## slab of Ge(111) whose top-layer atoms are each capped with one H, etch step Br2(g) → Br (on a further Ge) + Br (on a further Ge), with the surface's Ge-Ge and Ge-Ge parted, and Ge-H formed (the first reaction of Br2 near the Ge-Ge back bond of (*Ge)GeBr3), 1.25 nm² supercell
r²SCAN+rVV10 results
scissile Br–Br bond length in the transition-state geometry: 2.70 angstrom
lower bound on the wavenumber of the unstable (imaginary) mode at the TS: 318 cm⁻¹